AlB2-type HfB2 was studied in GGA-PBEsol, where its mean density of states in a window of roughly ±0.2 eV centred on EF equals 0.094 states/eV per atom.
Within r2SCAN meta-GGA, HfNb2Al (space group P4/mmm) (on the lattice of TaNb2Al) is found to have a mean density of states in a window of roughly ±0.2 eV centred on EF of 0.872 states/eV per atom, a mean Fermi velocity ⟨vF⟩ of 3.303 10⁵ m/s, a free-carrier plasma energy averaged over all directions of 4.338 eV, an intraband plasma frequency ωp (E ∥ ab) of 4.243 eV, a c-axis Drude plasma frequency of 4.521 eV and a direction-averaged resistivity scaling figure of merit (ρ0λ) of 10.36 10⁻¹⁶ Ω m².
Within HSE06 hybrid DFT, Ni2Ge (space group P6_3/mmc, #194) (under biaxial strain of -0.5% in the (11-20) plane) is found to have a mean density of states in a window of roughly ±0.2 eV centred on EF of 0.414 states/eV per atom, a strain energy of 0.443 meV per atom and an average of the two in-plane principal stresses (tension taken as positive) of -1.157 GPa.
Na3AgTe (space group P63/m) was studied in r2SCAN meta-GGA (remark: doubtful), where its mean density of states in a window of roughly ±0.2 eV centred on EF equals 0.190 states/eV per atom.